Calculations on YScInN3 (space group P3m1) with DFT-PBEsol yield a unit-cell parameter a of 3.322 angstrom, a lattice constant c of 7.950 angstrom, a ρ_calc of 6.353 g/cm^3 and an average nearest-neighbour interatomic distance of 2.306 angstrom. With DFT-PBE, we obtain for ordered CuS0.5Se0.5 (space group P3m1) (+1.5% strain applied along the [0001] axis) a unit-cell parameter a of 3.878 angstrom, a lattice constant c of 17.38 angstrom, a ρ_calc of 5.239 g/cm^3, an average nearest-neighbour interatomic distance of 2.315 angstrom, a minimum first-shell distance around S of 2.246 angstrom and a longest center-to-vertex distance in the S coordination polyhedron of 2.419 angstrom. With DFT-r2SCAN, we obtain for MoW2N3 (space group I4/mmm) (P = 2 GPa) a unit-cell parameter a of 2.893 angstrom, a lattice constant c of 14.65 angstrom, a ρ_calc of 13.69 g/cm^3, an average nearest-neighbour interatomic distance of 2.119 angstrom, a minimum first-shell distance around W of 2.156 angstrom and a longest center-to-vertex distance in the W coordination polyhedron of 2.235 angstrom. Calculations on Mg2CdZnO4 (space group P3m1) (-1% biaxial strain in the (11-20) plane) with DFT-PBEsol yield a unit-cell parameter a of 3.308 angstrom, a lattice constant c of 10.64 angstrom, a ρ_calc of 4.730 g/cm^3, an average nearest-neighbour interatomic distance of 1.985 angstrom, a minimum first-shell distance around O of 1.951 angstrom and a longest center-to-vertex distance in the O coordination polyhedron of 2.198 angstrom. Calculations on TlMnPO4 (space group P21/c) with PBE+U yield a unit-cell parameter a of 9.700 angstrom, a b of 5.842 angstrom, a lattice constant c of 8.108 angstrom and a lattice angle β of the conventional cell of 104.7 degrees. Calculations on cubic perovskite PbSnO3 (P = 7.5 GPa) with DFT-r2SCAN yield a unit-cell parameter a of 4.022 angstrom, a ρ_calc of 9.545 g/cm^3, an average nearest-neighbour interatomic distance of 2.177 angstrom, a minimum first-shell distance around Sn of 2.011 angstrom, a longest center-to-vertex distance in the Sn coordination polyhedron of 2.011 angstrom and a ΔV/V0 of -3.916 %. Measurements on PbSnO3 (phase not stated) at ambient pressure find a density of 8.1 g/cm³. With DFT-r2SCAN, we obtain for CoNiGe2 (space group Pmn21) a unit-cell parameter a of 3.381 angstrom, a b of 5.222 angstrom, a lattice constant c of 5.914 angstrom, a ρ_calc of 8.361 g/cm^3, an average nearest-neighbour interatomic distance of 2.317 angstrom and a minimum first-shell distance around Co of 2.330 angstrom. Calculations on Pb2CGe (space group P3m1) (P = 8 GPa) with DFT (LDA) yield a unit-cell parameter a of 3.472 angstrom, a lattice constant c of 15.72 angstrom, a ρ_calc of 10.10 g/cm^3, an average nearest-neighbour interatomic distance of 2.409 angstrom and a mean first-shell distance at the Pb site of 2.419 angstrom.